Calculations on a (110) slab in vacuum with 4 cation layers cleaved from bulk α-PbO₂-type TiO₂ (space group Pbcn) (indices for (a, b, c) = (4.5, 5.5, 4.9) Å, 3 H₂O(ads) per 35 Å² on each side) with r²SCAN+rVV10 (remark: not checked against measurements; some molecules are loosely bound and turn easily; sensitive to the arrangement of H) yield a mean Bader charge of H2O bound to no cations (at the face with the lower vacuum level) of 0.02 e.